Calculated properties

formula; space group; functional; result
As1 Bi1 Hf1 Zr1; P6_3mc; r2SCAN; "quadrupole coupling size (Zr) 7.56 MHz; highest NQR line (Zr) 2.27 MHz; field gradient Vzz (Bi) -10.6 ×10²¹ V/m²; field gradient's asymmetry (Bi) 0.00; quadrupole coupling size (Bi) 108 MHz; highest NQR line (Bi) 18.1 MHz"
In2 O1 Rb2 Sb2; C2/m; r²SCAN+rVV10; "quadrupole coupling size (In) 64.4 MHz; highest NQR line (In) 10.7 MHz; field gradient Vzz (Sb) -7.88 ×10²¹ V/m²; field gradient's asymmetry (Sb) 0.77; quadrupole coupling size (Sb) 103 MHz; highest NQR line (Sb) 28.4 MHz"